Simulation summary

the gas-phase reaction LaI3 → LaI2 + I / a collision-limit estimate on PBE0-D3(BJ) (remark: not checked against measurements) / log10 k_∞ (s⁻¹), upper bound, 200 °C -24.6 / log10 k_∞ (s⁻¹), upper bound, 300 °C -17.3 / log10 k_∞ (s⁻¹), upper bound, 400 °C -12.3
substitutional Cl on Ti sites at the (011) twin boundary in C54 TiSi₂, 0.88 solute atoms per nm², with a the shortest axis and c the longest / r2SCAN / smallest distance between an chlorine atom and any silicon atom 2.32 angstrom / smallest distance between an chlorine atom and any titanium atom 2.50 angstrom / Bader charge of the Cl solute -0.78 e / expansion normal to the boundary relative to the clean boundary 0.05 angstrom
InAs (F-43m) with a substitutional germanium concentration of 1.1×10²¹ cm⁻³ (6.25% of the arsenic sublattice), periodic array of neutral dopants, at the undoped r2SCAN+rVV10 lattice, no spin-orbit coupling / r2SCAN (remark: not checked against measurements) / theoretical band gap E_g of the undoped host 0.134 eV
gaseous AlMe(AsH3), name: (arsine)(methyl)aluminium / ωB97X-D3(BJ) / ZPE correction 1.577 eV
reaction Pt(CH3)3Cp(g) + 1/3 Si3H8(g) → PtSi(s) + CpH(g) + 3/2 C2H4(g) + 7/3 H2(g) / rev-vdW-DF2 (remark: this method missed its lab check, putting depositions too far uphill) / electronic energy of reaction -1.37 eV / Δ_rG at 200 °C, p_i = 1 bar for every gas -3.66 eV / Δ_rG at 300 °C, p_i = 1 bar for every gas -4.07 eV / Δ_rG at 400 °C, p_i = 1 bar for every gas -4.47 eV
c-In₂O₃, nickel-for-indium substitution, charge 0, spin 1/2, on the In site with 6 O at a mean 2.18 Å, about Ci symmetry, nucleus: In with 6 O at 2.13 to 2.24 Å, 3.27 Å from the atom with the most spin, mean of 2 alike / HSE06 (remark: the isotropic part lacks core polarization) / indium-115 isotropic HFC constant 11.4 MHz / anisotropic ¹¹⁵In hyperfine interaction constant b (A∥ = a + 2b) 0.48 MHz
SiH4 adsorbed on Si-terminated IrSi(011) (axes b < a < c) / RPBE//rev-vdW-DF2 (remark: the same calculation in rev-vdW-DF2 missed its lab check; some starts fell apart, so it may be short-lived) / surface binding energy of the adsorbate, E_b (negative if bound) 0.14 eV
gas-phase dissociative electron attachment e⁻ + Ir(thd)(CO) → Ir(CO) + thd⁻, thd: 2,2,6,6-tetramethyl-3,5-heptanedionato / B2GP-PLYP-D3(BJ)//ωB97X-D3(BJ) (remark: not checked against measurements) / thermochemical threshold E_th(0 K) 0.96 eV
elementary step N₂H₄* → 2NH₂* on the Ru(0001) surface / RPBE//rev-vdW-DF2 / barrier height from the adsorbed reactant to the transition state 0.29 eV / transition-state energy referenced to the vapour-phase reactant -0.49 eV
zincblende SiGe, Taᵢ diffusion, an ordered alloy, path: the lowest for long-range travel, charge +1 / r2SCAN (remark: not checked against measurements) / activation barrier for hopping 2.01 eV / ΔV_m (> 0 if the migration barrier rises under compression) 14.5 Å^3 / dE_m/dε for in-plane biaxial strain, (001) plane (ε > 0 in tension, min. over orientations) -103 meV/% / maximum ∂E_m/∂ε_biax over orientations, (001) plane, tensile strain positive -98 meV/% / min. dE_m/dε over orientations (uniaxial stress ∥ [110], tensile ε > 0) -85 meV/% / highest change in migration barrier per unit tensile strain over all orientations, uniaxial stress along [110] -14 meV/%
RhCl₃ adsorbed on RhAl(110) exposing both Al and Rh atoms / rev-vdW-DF2 (remark: this method missed its lab check on binding energies; some starts fell apart, so it may be short-lived) / harmonic free energy of adsorption at 10 Pa and 200 °C -3.23 eV / harmonic free energy of adsorption at 10 Pa and 300 °C -2.95 eV / harmonic free energy of adsorption at 10 Pa and 400 °C -2.68 eV
monoclinic InGaZnO₄ [P2/m, #10], complex of a lithium-for-zinc substitution and a tin-for-gallium substitution, with its cations ordered, in its lowest form at each charge / DD-r²SCAN (remark: the pair may not be bound; the supercell may bias an open shell's anisotropy; not checked against measurements) / minimum principal component of the elastic dipole tensor, charge state +2, Fermi level at the valence band maximum (positive for expansion) 7.9 eV / elastic dipole tensor, middle principal component, q = +2, E_F at VBM, positive if the defect expands the lattice 11.3 eV / P_max(q = +2, E_F = E_VBM), largest eigenvalue of the elastic dipole tensor (positive = expansion) 21.2 eV
first transition state in the aqueous cleavage of the Ge-N bond of Ge(OH)3-NH2 (a cluster model of the oxidised surface of a nitride of Ge) by HF with H3O⁺, 3 further explicit waters, etchant at 1 mol/L, its parts already together, associative path; at this point: Ge-F forms and H transfer / ωB97M-V/SMD//B3LYP-D4 / Wiberg bond index of the Ge–N bond to the leaving group 0.56 / intrinsic atomic orbital (IAO) charge on the Ge center 1.76 e / partial charge on the leaving nitrogen from intrinsic atomic orbital analysis -0.75 e / Wiberg bond index of the forming Ge–F bond 0.11
single Li atom on S-deficient freestanding monolayer 1T-SnS₂, with a closest pair of S atoms removed from the top and bottom surfaces / RPBE on r²SCAN+rVV10 geometries (remark: not checked against measurements) / ΔE‡ for passage through the sheet, relative to the landing site 1.20 eV
free-standing HfO₂ slab (parent phase: tetragonal P42/nmc, orientation: (110), cation layers: 6), indexed on a 3.6 × 3.6 × 5.2 Å cell, with 1 × (O replaced by 2 F) on each face per 26 Å² cell / one-shot HSE06 on r²SCAN+rVV10 orbitals and geometries (remark: not checked against measurements) / E_rel of the parent crystal (reference: bulk monoclinic P21/c) 155.5 meV per cation
β-Si3N4(0001) with 6.0 OH and 6.0 NH per nm², reaction aniline → NHPh* + H* (by N-H scission, opening one of the surface's Si-N bonds), 1.50 nm² cell / ωB97M-V//r²SCAN+rVV10 (remark: not checked against measurements; the slab has a lower form) / reaction energy before product desorption, relative to the separated reactants 0.97 eV